Simulation summary

Calculations on BaSr5N3H3 [P31m] with hybrid DFT (HSE06) yield a computed band gap of 2.69 eV.

With hybrid DFT (HSE06), we obtain for the (0001) surface of Pt2Au [P-3m1] (20.9 Å film) a computed band gap of 0.00 eV.

With SevenNet-0 (machine-learned potential), we obtain for Au_Cu (4-fold site) in Ca2Cu3NiAs4 [P-4m2] (1 in 12) a substitution energy of 0.25 eV.

With HSEsol, we obtain for the (010) surface of CrZrTaC3 [Imm2] (6.7 Å film) a work function of 4.10 eV.

Calculations on Sb substituting for Sn in Co4Ga3Sn [R-3m] (1 in 4) with DFT (r2SCAN) yield a lattice constant a of 4.120 Å, a lattice constant c of 20.50 Å, a mean distance from the doped site to its 8 nearest neighbours of 2.537 Å and a change in volume per atom of 0.143 %.

Calculations on the (110) surface of Ag4Cu [P4/mmm] (4.0 Å film) with EAM (force field) yield a surface energy of 1.00 J/m2.

Calculations on PbGe2Br6 [C2/m] with rVV10 (remark: without LO-TO splitting) yield a highest zone-center phonon of 167 cm-1.

Calculations on the (11-20) surface plane of KNaCd2Sb2 [P-3m1] (7.2 Å film) with PET-OMAD-S (machine-learned potential) yield a surface energy of 0.38 J/m2.

Calculations on neutral O_i in Mo3VS6Se2 [P3m1] (36-atom cell) with HSE06+D3(BJ) (remark: doubtful: the cells may differ in a second way, such as a distortion that only some of them made, so their differences needn't come from the stated change) yield a density of states within about 0.4 eV of the Fermi level of 0.054 states/eV per atom, a spin polarisation near the Fermi level of 24.95 %, a net spin moment of the cell of 3.129 μB and a largest spin moment on one atom of 1.102 μB.

Calculations on a (001) surface slab of Sr3AgIn (about 11 Å thick ({110} on the underlying tetragonal axes), with Tl for the outermost In) with DFT-PBEsol yield a mean distance to the nearest neighbour of 3.249 Å, a height between the outermost atoms of 8.604 Å and a distance from a replaced site to the nearest atom of the rest of the film of 3.318 Å.

Calculations on Ta substituting for Sc in YSc2Pt9 [P4/mmm] (1 in 4) with DFT-PBEsol yield a substitution energy of 0.74 eV.

With DFT (r2SCAN), we obtain for the (010) surface plane of LiFeAl2O6 [C2/m] (16.8 Å film) (remark: not the ground state) a surface energy of 1.55 J/m2.